Computed values

Within r²SCAN + Landauer transport, copper on the Si sublattice at the Σ11 (113)[1-10] symmetric tilt grain boundary in fluorite CoSi2 (1.07 solute atoms per nm²) (remark: this method missed its lab check on pure metals' clean boundaries; may not be converged) is found to have an added area-specific resistance vs. the undoped boundary of -0.23 fΩ m², a RA of 1.76 fΩ m², a R̄ of 58.5 % and a ballistic Landauer conductance per unit area of 0.3331 ×10¹⁵ S/m².
Within LAK + Landauer transport, the Si-doped Σ5 (001) twist grain boundary of fcc Rh (substituting for Rh, 1.38 solute atoms per nm²) (remark: the same calculation in r2SCAN missed its lab check on pure metals' clean boundaries; may not be converged) is found to have an added area-specific resistance vs. the undoped boundary of 0.026 fΩ m², a RA of 0.401 fΩ m², a R̄ of 49.0 % and a ballistic Landauer conductance per unit area of 1.223 ×10¹⁵ S/m².
Within r²SCAN + Landauer transport, the CsCl-type NiAl Σ5(310)[001] STGB decorated with C interstitials (3.86 solute atoms per nm²) (remark: this method missed its lab check on pure metals' clean boundaries) is found to have an added area-specific resistance vs. the undoped boundary of 0.321 fΩ m², a RA of 0.896 fΩ m², a R̄ of 47.3 % and a ballistic Landauer conductance per unit area of 0.5277 ×10¹⁵ S/m².
Within PBEsol + Landauer transport, B at the Σ3 (112)[1-10] symmetric tilt grain boundary (coherent twin) in bcc Mo (interstitial, 8.22 solute atoms per nm²) (remark: the same calculation in r2SCAN missed its lab check on pure metals' clean boundaries; may not be converged) is found to have an added area-specific resistance vs. the undoped boundary of 0.275 fΩ m², a RA of 0.924 fΩ m², a R̄ of 53.4 % and a ballistic Landauer conductance per unit area of 0.5782 ×10¹⁵ S/m².
Within PBEsol + Landauer transport, C at the (10-12)[1-210] symmetric tilt grain boundary in hcp Ru (interstitial, 1.46 solute atoms per nm²) (remark: the same calculation in r2SCAN missed its lab check on pure metals' clean boundaries; may not be converged) is found to have an added area-specific resistance vs. the undoped boundary of -0.024 fΩ m², a RA of 0.521 fΩ m², a R̄ of 47.4 % and a ballistic Landauer conductance per unit area of 0.9112 ×10¹⁵ S/m².
grain-boundary Mn in fcc Cu (Σ13 symmetric tilt, plane (431), axis [-111]) (substituting for Cu, 3.07 solute atoms per nm²) was studied in r²SCAN + Landauer transport (remark: this method missed its lab check on pure metals' clean boundaries; the functionals differ widely on the added resistance; what a magnetic solute adds depends strongly on the functional; may not be converged), where its added area-specific resistance vs. the undoped boundary equals 0.042 fΩ m², its RA equals 0.184 fΩ m², its R̄ equals 17.5 % and its ballistic Landauer conductance per unit area equals 0.9538 ×10¹⁵ S/m².
interstitial F solute at the Σ5 symmetric tilt grain boundary with boundary plane (310) and tilt axis [001] in L1_2-structured Al3Sc (0.95 solute atoms per nm²) was studied in r²SCAN + Landauer transport (remark: this method missed its lab check on pure metals' clean boundaries; may not be converged), where its added area-specific resistance vs. the undoped boundary equals 0.020 fΩ m², its RA equals 1.81 fΩ m², its R̄ equals 51.1 % and its ballistic Landauer conductance per unit area equals 0.2828 ×10¹⁵ S/m².
Within PBEsol + Landauer transport, Ru at the Σ11 STGB (boundary plane (113), tilt axis [1-10]) in fcc Ir (substituting for Ir, 8.16 solute atoms per nm²) (remark: the same calculation in r2SCAN missed its lab check on pure metals' clean boundaries; the solute hardly binds there; the solute's site lies off the boundary plane; may not be converged) is found to have an added area-specific resistance vs. the undoped boundary of 0.048 fΩ m², a RA of 0.327 fΩ m², a R̄ of 40.1 % and a ballistic Landauer conductance per unit area of 1.227 ×10¹⁵ S/m².
Within LAK + Landauer transport, H in the asymmetric 52.2° Σ75 GB with boundary planes (3 -4 0) and (2 -11 10) in CsCl-structure RuAl (lowest arrangement found, 3.0 solute atoms per nm²) (remark: the same calculation in r2SCAN missed its lab check on pure metals' clean boundaries; a lower structure may exist) is found to have an added area-specific resistance vs. the undoped boundary of 0.122 fΩ m², a RA of 1.53 fΩ m², an average electron reflection coefficient, incident from the (3 -4 0) grain of 67.4 %, an average electron reflection coefficient, incident from the (2 -11 10) grain of 67.6 % and a ballistic Landauer conductance per unit area of 0.4401 ×10¹⁵ S/m².
Cl substituting for Al at the (101)[010] symmetric tilt grain boundary in θ-CuAl2 (1.08 solute atoms per nm²) was studied in LAK + Landauer transport (remark: the same calculation in r2SCAN missed its lab check on pure metals' clean boundaries; a lower structure of the clean boundary exists; may not be converged), where its added area-specific resistance vs. the undoped boundary equals 0.106 fΩ m², its RA equals 0.782 fΩ m², its R̄ equals 42.8 % and its ballistic Landauer conductance per unit area equals 0.5472 ×10¹⁵ S/m².